Calculated properties

With LDA + Landauer transport, we obtain for Mn occupying Al sites at a symmetric tilt boundary in CsCl-type NiAl (Σ = 5, boundary plane (310), tilt axis [001]) (solute coverage 3.86 atoms/nm²) (remark: the same calculation in r2SCAN missed its lab check on pure metals' clean boundaries; what a magnetic solute adds depends strongly on the functional; may not be converged) a spin-up resistance-area product of 1.15 fΩ m² and a RA_↓ of 1.57 fΩ m².

With scalar-relativistic r²SCAN, we obtain for an isolated neutral Ge–Hg atom pair (lowest electronic state found, unrestricted calculation) a ⟨S^2⟩ at 0.8 Å separation of 0.00, a ⟨S^2⟩ at 0.9 Å separation of 0.00, a ⟨S^2⟩ at 1 Å separation of 2.01, a ⟨S^2⟩ at 1.1 Å separation of 2.01, a ⟨S^2⟩ at 1.2 Å separation of 2.01 and a ⟨S^2⟩ at 1.3 Å separation of 2.01.

Calculations on the reaction Ir(acac)3* → Ir(CH3C(O)CC(CH3)O)(acac)2* + H* on Ir(111) precovered with 1.9 acac per nm² (1.61 nm² cell, acac: acetylacetonate) with harmonic transition-state theory on RPBE//rev-vdW-DF2 (remark: the barrier may be too high, as the path starts above the reactants' lowest state; any barrier to entering the layer is left out; may be too fast, as any rise to the separated fragments isn't counted) yield a log10 of the reactive sticking probability at 300 °C, assuming no blocking by the layer of -52.7.

Calculations on H transfer to the surface, AlH2(N(CH3)3)* → AlH(N(CH3)3)* + H*, on Co(0001) with rev-vdW-DF2 (remark: this method puts whole depositions too far uphill) yield a reaction energy for separately adsorbed reactants and products of -0.12 eV.

Calculations on the reaction HfCl4 → HfCl3* + Cl* at a full inhibitor layer of aniline (bound by aniline + OH* → C6H6N* + H2O; 3.6 per nm²) on wurtzite CoO(0001) with 5.7 bridging OH per nm² (a model of native cobalt oxide) (supercell area of 1.40 nm²) with optB88-vdW//r²SCAN+rVV10 (remark: not checked against measurements; from a constrained structure, not a true saddle; the constraint may raise the top; this method nearly closes the oxide's gap) yield an E_TS − E(separated reactants) of -2.05 eV, an activation energy E_a referenced to the adsorbed state of 0.51 eV and a transition-state energy difference between the inhibited and uninhibited surfaces (inhibited − uninhibited, each at its best site) of 0.50 eV.

With r²SCAN+rVV10, we obtain for the reaction Si2H6(g) → SiH3* + SiH3* (dissociative adsorption) at neighbouring atoms of two dimers in one row (bare Ge and bare Ge) on otherwise H-passivated Si(001)-2×1 surface (surface supercell of 2.36 nm²) (remark: this method missed its lab check on barriers) an E_a (relative to the adsorbed state) of 0.31 eV, a saddle-point energy relative to the separated reactants of -0.12 eV, a reverse barrier of 2.29 eV and an overall activation energy, largest rise from any state to a later one of 0.31 eV.

With harmonic transition-state theory on r²SCAN+rVV10//rev-vdW-DF2, we obtain for the surface reaction SiH3SiH2SiH2(a) → SiH3SiH2(a) + SiH2(a) over Si-terminated IrSi(011) (axes b < a < c) (remark: the same calculation in rev-vdW-DF2 missed its lab check on barriers; an adsorbate has partly split; a lower path, on which other bonds change too, may exist) a log10 k_fwd (s⁻¹) at 200 °C of 4.1, a log10 k_fwd (s⁻¹) at 300 °C of 5.8, a log10 k_fwd (s⁻¹) at 400 °C of 6.9 and a log10 k_b (s⁻¹ per site, unit coverages) at 300 °C of -5.8.

Calculations on CH3Cl on Mo(111) with rev-vdW-DF2 yield a ΔZPE_ads of 0.02 eV, a net Bader charge of the adsorbate of -0.03 e, an adsorbate-induced work function change, one adsorbate per 1.2 nm² of -0.52 eV and a top harmonic vibrational frequency of the adsorbed species of 3088 1/cm.

With HSE06 ΔSCF on r²SCAN geometries, we obtain for an O atom (neighbours In at 2.13 Å (which has 6 O), In at 2.17 Å (5 O), In at 2.18 Å (5 O), In at 2.24 Å (5 O)) in a-In-Zn-O (cation ratio In:Zn = 2:1) (no defects, quench #2) (remark: not checked against measurements; a learned potential made the glass) a core-electron binding energy shift ΔCEBE of O 1s from the O mean in the defect-free film of -0.09 eV.

Calculations on ZrCl3 [P63/mcm] with rev-vdW-DF2 (remark: has imaginary modes; open d shells are described poorly without a U) yield a maximum phonon frequency without LO-TO splitting of 341 1/cm, a zero-point energy of 0.031 eV per atom and a molar vibrational entropy at 298 K (per mole of formula units) of 143.7 J/(mol K).

Calculations on gaseous BCl3(PH3) (name: trichloro(phosphine)boron) with B2GP-PLYP-D3(BJ)//ωB97X-D3(BJ) (remark: not checked against measurements) yield a vertical ionization potential of 10.39 eV, an electron affinity (adiabatic) of 0.52 eV and a negative-ion vertical detachment energy of 1.93 eV.

With LAK on r²SCAN geometries, we obtain for a Ga atom (bonded to 4 O at 1.84 to 1.89 Å) in amorphous In-Ga-Zn oxide (In:Ga:Zn = 2:2:1) (defect-free, quenched sample 6) (remark: such values missed their lab check; a learned potential made the glass) a ⁷¹Ga quadrupole coupling constant (C_Q) of 16.2 MHz.

Calculations on the aqueous-phase deprotonation step [PtCl3(OH)(H2O)2] → [PtCl3(OH)2(H2O)]⁻ + H⁺ with DLPNO-CCSD(T)/CBS//B3LYP-D4 plus ωB97M-V/SMD solvation with no outer waters and a literature proton hydration energy (remark: the same calculation in ωB97M-V/SMD missed its lab check; the method's mean absolute error on like measurements is 4.4 log units; a species may have a lower form) yield a −log K_a at 25 °C of 1.5.

Calculations on the second transition state in the aqueous oxidation of the Si-Ge bond of SiH2(GeH3)-GeH3 (a cluster model of SiGe) by HO2⁻ (3 further explicit waters, etchant at 1 mol/L, multistep oxidation; at this point: Ge-O forms, Si-Ge breaks and O-O breaks) with ωB97M-V/SMD//B3LYP-D4 yield a Wiberg bond index of the Si–Ge bond to the leaving group of 0.52, an IAO charge on the central Si atom of 0.68 e and an IAO charge q(Ge) of the leaving atom of 0.05 e.

Calculations on Ti-doped Σ11 (113)[1-10] symmetric tilt grain boundary in fcc Cu (0.85 nm² per solute atom) with GGA-PBEsol (remark: only its sign in r2SCAN was checked against measurements) yield a change in Griffith work of interfacial separation per solute atom (Rice-Wang, negative if embrittling), solute at the energetically preferred site on either fracture surface of -0.03 eV.

With ωB97M-V//ωB97X-D3(BJ), we obtain for the gas-phase dissociation SiMe3(StBu) → SiMe3 + StBu (remark: not checked against measurements) a bond dissociation energy at 0 K of 3.92 eV.